LDA predicts that YZnPS (space group R-3m) (remark: doubtful) has an electron effective mass of 0.39 m0. HSE06 predicts that orthorhombic SnPb$_{3}$SeTe$_{2}$S (space group Pmm2) ((001) biaxial strain, ε = -0.8%) (remark: doubtful: the cell may not be fully relaxed) has a strain-induced change in total energy of 1.286 meV per atom. MACE-MPA-0 (machine-learned potential) predicts that tetragonal Be$_{3}$Cd$_{2}$S$_{5}$ (space group I-4m2) (remark: without LO-TO splitting) has a maximum zone-center phonon frequency (no LO-TO splitting) of 565 cm⁻¹. PBEsol predicts that trigonal barium titanium trisulfide (BaTiS$_{3}$) (space group P3m1) has an enthalpy of formation of -1.42 eV/atom. GLLB-SC predicts that Mg4SSe3 (space group Amm2) has an electron effective mass of 0.26 m0. HISS predicts that cubic perovskite potassium metaniobate (+1% axial strain in the [001] direction) has a calculated VBM–CBM gap of 3.50 eV. rev-vdW-DF2 predicts that rhombohedral As$_{2}$SSe$_{2}$ (space group R-3m) has a V/N of 22.3 Å³ per atom. HSE06 gives tetragonal sodium metaniobate (NaNbO$_{3}$) (space group P4mm) (remark: doubtful) an electron effective mass of 0.43 m0.